| formula | space group | method | result |
|---|---|---|---|
| Sr2Cu2ZnO2S2 | I4/mmm | r2SCAN meta-GGA | bulk modulus 88 GPa |
| triclinic (NH4)2In2B2P4O16(OH)2 | P-1, no. 2 | r2SCAN meta-GGA | mean Bader charge (N) -1.18 e; mean Bader charge (H) 0.53 e; mean Bader charge (In) 2.14 e; mean Bader charge (B) 2.46 e; mean Bader charge (P) 3.90 e; mean Bader charge (O) -1.54 e |
| Ba2Zn6Ge3 | P-62m | r2SCAN meta-GGA | states at the Fermi level per eV per atom of its element (Ba 5d) 0.52; states at the Fermi level per eV per atom of its element (Zn 3d) 0.006; states at the Fermi level per eV per atom of its element (Ge 4s) 0.008; states at the Fermi level per eV per atom of its element (Ge 4p) 0.18 |
| tetragonal AcCdPO | P4/nmm, no. 129 | r2SCAN meta-GGA | field gradient Vzz (Ac) 25.0 ×10²¹ V/m²; field gradient's asymmetry (Ac) 0.00; field gradient Vzz (Cd) -1.55 ×10²¹ V/m²; field gradient's asymmetry (Cd) 0.00; field gradient Vzz (P) 0.74 ×10²¹ V/m²; field gradient's asymmetry (P) 0.00 |
| monoclinic Ba11Cd8Bi14 | C2/m, no. 12 | r2SCAN+rVV10 | states at the Fermi level per eV per atom of its element (Ba 5d) 0.076; states at the Fermi level per eV per atom of its element (Cd 4d) 0.003; states at the Fermi level per eV per atom of its element (Bi 6s) 0.008; states at the Fermi level per eV per atom of its element (Bi 6p) 0.18 |
| cubic Cu3MgMn4O12 | Im-3, no. 204 | r2SCAN+U | mean Bader basin volume (Cu) 9.0 Å³; mean Bader basin volume (Mg) 5.4 Å³; mean Bader basin volume (Mn) 6.5 Å³; mean Bader basin volume (O) 10.5 Å³ |
| monoclinic Mg8Ir2In | C2/m, no. 12 | r2SCAN meta-GGA | permittivity at 633 nm (ε1) -13; permittivity at 633 nm (ε2) 19 |
| tetragonal CaScZrIr2 | I-4m2, no. 119 | r2SCAN meta-GGA | mean Bader charge (Ca) 1.41 e; mean Bader charge (Sc) 1.48 e; mean Bader charge (Zr) 1.42 e; mean Bader charge (Ir) -2.15 e |
| hexagonal Sr2Pd7In12 | P-6, no. 174 | r2SCAN meta-GGA | mean Bader charge (Sr) 1.41 e; mean Bader charge (Pd) -0.89 e; mean Bader charge (In) 0.29 e |
| orthorhombic CeIrGe | Pnma, no. 62 | r2SCAN meta-GGA | mean interband ε2 from 800 to 2500 nm 37 |
| monoclinic LiCaUN3 | P21/m, no. 11 | HSE06 hybrid DFT | calculated band gap 2.7 eV |
| tetragonal YCuBC | P4/nmm, no. 129 | r2SCAN meta-GGA | wavelength (dip in reflectance) 520 nm; reflectance (dip in reflectance) 38 % |